{"formula": "intermetallic La2Rh3Al", "sg": "R-3m", "xc": "DFT-r2SCAN", "average volume per atom [Å³/atom]": 19.2}
{"formula": "gold tin iridium selenide (AuSnIrSe3)", "sg": "Cmcm", "xc": "DFT-r2SCAN", "average volume per atom [Å³/atom]": 23.2}